Q: What does DD-PBE0 give for the F_O defect in a-In-Ga-Zn-O with a cation ratio of In:Ga:Zn = 5:1:6 (site-averaged) (remark: a learned potential made the glass; not checked against measurements; some of the neutral vacancies are shallow in r2SCAN, and may ionise in a larger cell)?
A: The Fermi level, counted upwards from the conduction band minimum, at which the ion takes two electrons and parts into a neutral O vacancy and a distant ion (charge +1) is 0.29 eV.

Task: estimate the r²SCAN on HSE06 geometries result for a carbon-site vacancy next to a vanadium substitutional on silicon in 4H-CSi (P63mc, hexagonal) (4H polytype, charge 0, spin 1/2, on the hexagonal site of C and the hexagonal site of Si, about Cs symmetry, nucleus: Si with 3 C at 1.86 to 1.90 Å, 2.79 Å from the atom with the most spin, mean of 2 alike).
Answer: net spin on the atom (in its Voronoi cell) 0.018 electrons

Q: What does r2SCAN meta-GGA give for a freestanding 2.32 nm (0001) film of Si2V (P6222, hexagonal) (11-monolayer film, J ∥ [11-20], 300 K) (remark: not checked against measurements; magnetic here, unlike the bulk, perhaps spuriously)?
A: The ballistic conductance per width (Fermi level shifted by -0.2 eV) is 8.95 G₀/nm, the ballistic conductance per width (Fermi level shifted by -0.1 eV) is 8.40 G₀/nm, the ballistic conductance per width (Fermi level shifted by +0.1 eV) is 8.20 G₀/nm and the ballistic conductance per width (Fermi level shifted by +0.2 eV) is 8.99 G₀/nm.

Task: estimate the PBEsol on rescaled r²SCAN geometries result for a freestanding 0.44 nm (10-10) film of Al3Pd2 (P-3m1, trigonal) (4 atomic planes, top and bottom surfaces terminated by aluminum) (remark: this method missed its lab check on elements' work functions).
Answer: work function 4.24 eV